Calculated properties

When lanthanum monosulfide (space group I4/mmm, No. 139) is calculated with WC, the electronic DOS in a window of about ±0.4 eV centered on the Fermi energy is 0.486 states/eV per atom. When ordered TiMo0.5W0.5S4 (space group Pm, No. 6) is calculated with r2SCAN+D3(BJ), the average volume per atom is 18.3 Å³/atom. When MgBe5B4O12 (space group P2/m) is calculated with PW91 (remark: doubtful: it includes the strain energy of another functional's geometry), the mixing enthalpy with respect to Pnnm Mg3B2O6 and Pnnm Be3B2O6 is 51.79 meV per atom. When the (001) surface of CdO (space group P42/mnm) (3.6 Å film) is calculated with r²SCAN, the EA is 4.55 eV. When the (0 1 0) facet of GeSi2N4 (space group P2_1/m, No. 11) (slab thickness = 4.5 Å) is calculated with GGA-PBEsol, the EA is 5.25 eV. When K2Na2OI2 (space group I4/mmm, No. 139) is calculated with SCAN, the calculated band-gap energy is 1.93 eV. When the neutral As vacancy (next to 3 Ga and 1 In) in ordered In0.25Ga0.5Al0.25As (space group Pm, No. 6) (32-atom host supercell) is calculated with PBE+D3(BJ) (remark: doubtful), the total magnetization of the cell is 0.162 μ_B and the maximum atom-resolved spin moment is 0.017 μ_B. When the (0001) facet of karelianite (vanadium sesquioxide) (slab thickness = 9.6 Å) is calculated with GGA-PBE, the mean distance to the closest neighbouring atom is 1.901 Å, the vertical distance between the film's topmost and bottommost nuclei is 8.356 Å and the shortest interatomic contact is 1.787 Å. When the (11-20) surface of InGa2SbAs2 (space group P3m1) (8.6 Å film) is calculated with GGA-PBE, the specific surface energy is 0.43 J/m². We ran GGA-PBE on SnS2 (space group I41/amd) and found that its unit cell dimension a is 7.464 Å and its lattice parameter c is 10.54 Å. We ran rSCAN on the (11-20) facet of Al2NP (space group R3m, No. 160) (slab thickness = 5.2 Å) (remark: doubtful: it includes the strain energy of another functional's geometry) and found that its specific surface energy is 0.87 J/m². We ran GGA-PBEsol on a neutral Al-on-Cu antisite in fluorite-type Al2Cu (space group Fm-3m) (24-atom cell, Al-rich) and found that its formation enthalpy is 0.70 eV.